Simulation summary

Formula, Space group, System, Method, Mean outward shift of the defect site's first shell of neighbours [Å], Largest shift of a host atom [Å]
kesterite-type Cu2ZnSnSe4, -, "neutral copper monovacancy (site 1 of 2), cell size N_atoms = 32", PBE, -0.095, 0.114
thortveitite-type In2Si2O7, -, "neutral silicon monovacancy, cell size N_atoms = 33", PBE, 0.087, 0.460
In2GaAlS6, R3, "neutral S vacancy (site 2 of 2), 30-atom cell", PBEsol, -0.075, 1.256
Hf8C5, R-3m, "neutral C vacancy (site 1 of 3), 26-atom cell", PBEsol, 0.054, 0.067
ordered W0.75Mo0.25O3, P4, "neutral tungsten monovacancy (site 3 of 3), cell size N_atoms = 32", PBEsol, -0.417, 1.756
ZrNb3C4, R-3m, "neutral niobium monovacancy (site 2 of 2), cell size N_atoms = 32", PBEsol, 0.035, 0.064
Al3N2P, P3m1, "neutral Al vacancy (site 3 of 6), 36-atom cell", r²SCAN, 0.474, 0.483
ordered Ta0.5Nb0.5C, R-3m, "neutral niobium monovacancy, cell size N_atoms = 28", r²SCAN, 0.038, 0.116
Cu2Al3, P-3m1, "neutral aluminum antisite on the copper site, cell size N_atoms = 30", PBE, 0.050, 0.136
ordered In0.5Ga0.5S0.75Se0.25, P3m1, "neutral sulfur antisite on the selenium site, 32-atom simulation cell, +1.5% equibiaxial strain parallel to (0001)", PBE+D3(BJ), -0.023, 0.025
ordered W0.5Mo0.5SeTe, P-6m2, "neutral molybdenum monovacancy, -0.75% biaxial strain in the (0001) plane of the ordered structure, 24-atom supercell", rev-vdW-DF2, -0.035, 0.038
BiSb5S4Te5, P1, "neutral antimony monovacancy (site 3 of 5), cell size N_atoms = 30", r2SCAN+D3(BJ), -0.025, 0.755
Ba2LuNbO6, Fm-3m, "neutral Ba vacancy, 30-atom cell", PBE, 0.078, 0.123
alpha-GeTe, R3m, "neutral germanium monovacancy, cell size N_atoms = 32", r²SCAN, 0.024, 0.150
Ge3C, P3m1, "neutral C-on-Ge antisite (next to 3 C), 36-atom cell", PBE, -0.568, 0.569
SbSBr, Pnma, "neutral sulfur antisite on the bromine site, cell size N_atoms = 24", PBE+D3(BJ), -0.176, 0.178
Cs2PtF6, Fm-3m, "neutral Pt vacancy, 36-atom cell", PBEsol, -0.062, 1.526
ordered W0.5Mo0.5N, Cm, "neutral tungsten antisite on the molybdenum site (site 2 of 2), cell size N_atoms = 24", PBEsol, -0.022, 0.024
TiNbAl6, C2/m, "neutral aluminum monovacancy (next to 8 Al, 3 Nb and 1 Ti), cell size N_atoms = 24", PBE, -0.045, 0.149
Al3As2Sb, Imm2, "neutral arsenic antisite on the aluminum site (next to 2 As and 2 Sb), cell size N_atoms = 30", PBEsol, 0.115, 0.182
ordered Mg0.2Cd0.4Zn0.4Te, Cm, "neutral tellurium monovacancy (next to 1 Mg and 3 Zn), cell size N_atoms = 30", PBEsol, -0.302, 0.965
Al5GaN6, P31m, "neutral aluminum monovacancy (site 2 of 2), cell size N_atoms = 36", PBEsol, 0.186, 0.203
monoclinic HfO2, P21/c, "neutral oxygen monovacancy (3-fold site), cell size N_atoms = 24", PBEsol, -0.013, 0.069
SnSi5, P3m1, "neutral tin monovacancy, cell size N_atoms = 24", PBEsol, -0.625, 0.750